Calculated properties

With hybrid DFT (HSE06), we obtain for Al2BP3 in Imm2 a theoretical Eg^dir of 1.866 eV.